Rh6Ti3HfY2 in #107
functional: r²SCAN
density of states within about 0.4 eV of the Fermi energy: 0.711 states/eV per atom
YHf2Rh3–YTi2Rh3 mixing energy (P4/mmm endmembers as reference): 9.128 meV/atom

ThMg2 in #227, La(Th), 1 in 8
functional: HSE06
density of states within about 0.4 eV of the Fermi energy: 0.831 states/eV per atom

La2Au3Ag in Fmmm, Cd substituting for Au (site 1 of 2), 1 in 18
functional: PBEsol
density of states within about 0.4 eV of the Fermi energy: 0.727 states/eV per atom

Nb2MoVS8 in Imm2
functional: rVV10
density of states within about 0.4 eV of the Fermi energy: 0.645 states/eV per atom

Cu6MgSi2 in #123, Mg(i)^{0}, 36-atom cell
functional: rMS-RPBEl
density of states within about 0.4 eV of the Fermi energy: 0.280 states/eV per atom

InPd3Sr2Ge4 in #21
functional: PBEsol
density of states within about 0.4 eV of the Fermi energy: 0.423 states/eV per atom

Zn5Ag5Ca2 in #47, Y(Ca) (next to 10 Ag and 8 Zn), 1 in 4
functional: vdW-DF2
density of states within about 0.4 eV of the Fermi energy: 0.463 states/eV per atom

ordered Sr0.7Ca0.3 in #12
functional: vdW-DF-C09
density of states within about 0.4 eV of the Fermi energy: 1.388 states/eV per atom

cubic vanadium(III) nitride
functional: PBEsol
density of states within about 0.4 eV of the Fermi energy: 0.837 states/eV per atom
Hill-averaged shear modulus G_H: 179.2 GPa
Young's modulus (Voigt–Reuss–Hill average): 458.3 GPa
C11: 701.9 GPa
C12: 167.1 GPa
C44: 136.4 GPa
lab value: shear modulus 142 GPa (NaCl type), Young's modulus 357 GPa (NaCl type); VN (cubic, Fm-3m): C11 537 GPa (epitaxial single-crystal film on MgO(001), 2.6 um thick, SAW velocity directional variation), C12 142 GPa (epitaxial single-crystal film on MgO(001), 2.6 um thick, SAW velocity directional variation), C44 132 GPa (epitaxial single-crystal film on MgO(001), 2.6 um thick, SAW velocity directional variation)

La2CaSbN in #123, V(La)^{0}, 30-atom cell
functional: r²SCAN
density of states within about 0.4 eV of the Fermi energy: 0.564 states/eV per atom

RuTi3Zr2N6 in #12
functional: r2SCAN+D3(BJ)
density of states within about 0.4 eV of the Fermi energy: 0.530 states/eV per atom

Al2CuIrRu2 in #123
functional: BLYP
density of states within about 0.4 eV of the Fermi energy: 0.900 states/eV per atom

Ag2PdCa3 in #123, V(Ag)^{0}, 24-atom cell
functional: HSE06
density of states within about 0.4 eV of the Fermi energy: 0.464 states/eV per atom

Cu4AgTb in #216, Pt(Ag), 1 in 4
functional: vdW-DF2
density of states within about 0.4 eV of the Fermi energy: 1.123 states/eV per atom
spin polarisation near the Fermi level: -59.41 %
total spin moment per cell: 23.57 Bohr magnetons
maximum site-projected spin moment: 5.705 Bohr magnetons

Cu3RuNi2Co in #44
functional: PBEsol
density of states within about 0.4 eV of the Fermi energy: 1.130 states/eV per atom
spin polarisation near the Fermi level: -36.24 %
maximum site-projected spin moment: 1.629 Bohr magnetons
CoNi3Cu3–CoRu3Cu3 mixing energy (Imm2 endmembers as reference): 58.32 meV/atom

IrTi2Ge2 in #128, H(i)^{0}, 40-atom cell
functional: optB88-vdW
density of states within about 0.4 eV of the Fermi energy: 0.694 states/eV per atom

Ag3SbTe4 in #12, Po(Te) (next to 4 Ag and 2 Sb), 1 in 12
functional: PBEsol
density of states within about 0.4 eV of the Fermi energy: 0.430 states/eV per atom

Nb2ZrHfN4 in #156, W(Nb) (site 1 of 2), 1 in 8
functional: r2SCAN+SOC
density of states within about 0.4 eV of the Fermi energy: 0.246 states/eV per atom

GeSiC in #119, As(Si), 1 in 10
functional: optB86b-vdW
density of states within about 0.4 eV of the Fermi energy: 0.147 states/eV per atom

Ti4C3S in #194
functional: vdW-DF3-opt2
density of states within about 0.4 eV of the Fermi energy: 0.279 states/eV per atom

Y8Ge3SbTe4 in R-3m
functional: HSE06
density of states within about 0.4 eV of the Fermi energy: 0.180 states/eV per atom

ZrHfSeTe3 in #1
functional: r²SCAN
density of states within about 0.4 eV of the Fermi energy: 0.179 states/eV per atom

Ta4B3Sn in #194
functional: PBEsol
density of states within about 0.4 eV of the Fermi energy: 0.256 states/eV per atom

FeMnCaSi2 in #119
functional: HSE06
remark: doubtful: the cell isn't fully relaxed
density of states within about 0.4 eV of the Fermi energy: 0.371 states/eV per atom
spin polarisation near the Fermi level: -11.35 %
Hill-averaged shear modulus G_H: 52.96 GPa
Young's modulus (Voigt–Reuss–Hill average): 127.8 GPa
C11: 132.2 GPa
C12: 34.37 GPa